DFT results

Tl3Br2I in P-6m2 by DFT (PBEsol) -> static dielectric constant 17.7
AlZr₆SiC₄ in P6̄m2 by MACE-MPA-0 (machine-learned potential) -> elastic constant C44 121.3 GPa, Poisson's ratio (Hill average) 0.230, longitudinal speed of sound in a polycrystal 7.526 km/s, transverse speed of sound in a polycrystal 4.457 km/s, elastic Debye temperature 588.6 K
HfZrSr₂O₆ in Amm2 by DFT (PBEsol) -> formation energy -3.42 eV/atom
MoWP₂Br₂ in P6̄m2, cell parameters taken from WMoP₂I₂ by PBE+D3(BJ) -> mean distance to the nearest neighbour 2.553 Å, mean distance from the Br site to its 3 nearest neighbours 2.659 Å
LaCu2 in P6/mmm, at 3 GPa by DFT (PBEsol) -> lowest optical phonon at the zone centre (negative if imaginary) 141.1 cm⁻¹
TiAgTl₂F₆ in Fm3̄m, +1.5% biaxial strain parallel to (001), zero out-of-plane strain by DFT (PBE) -> energy relative to the unstrained cell -0.237 meV/atom, mean in-plane stress, positive in tension 0.617 GPa
Ga₃ScMg₂O₈ in Cm, -0.75% (001) biaxial strain by DFT (PBE) -> volume 11.3 Å³/atom
ScBe₂N₂Cl in P6̄m2 by DFT (r2SCAN) -> calculated smallest direct gap 1.512 eV
TaNi3Cu3Ga in Pmmm, at 4 GPa by revTPSS -> density of states within about 0.2 eV of the Fermi level 0.914 states/eV per atom
cubic perovskite RbMgF3 in Pm-3m by PET-MAD-S 1.6 (machine-learned potential) -> lowest optical phonon at the zone centre (negative if imaginary) 157.2 cm⁻¹
Ga₅SbN₄As₂ in P3m1 by DFT (r2SCAN) -> formation energy -0.23 eV/atom
AgCu₃Br₄ in P4̄3m by DFT (PBE) -> lattice constant a 5.886 Å, density 5.033 g/cm³, mean distance to the nearest neighbour 2.527 Å, shortest distance from Ag to its first shell of neighbours 2.705 Å, longest distance from Ag to its first shell of neighbours 2.705 Å
PbMg₄P₂Sb₂ in P4/mmm, cell parameters taken from Mg₄PbP₂As₂ by DFT (r2SCAN) -> mean distance to the nearest neighbour 2.607 Å, mean distance from the Sb site to its first shell of neighbours 2.943 Å
Sn₂MnZr in Pmm2, antiferromagnetic order between adjacent (010) planes by DFT (PBEsol) -> density 7.926 g/cm³, mean distance to the nearest neighbour 2.861 Å
ordered Sc₀.₈₇₅Al₀.₁₂₅N in C2/m, +2.4% [100] uniaxial strain by DFT (PBEsol) -> volume 11.0 Å³/atom
vanadium dioxide in I4/mmm, antiferromagnetic order between adjacent (001) planes by DFT (PBE) -> density of states within about 0.4 eV of the Fermi level 0.661 states/eV per atom, largest spin moment on one atom 0.427 μB, energy relative to the ferromagnetic start 72.39 meV per V atom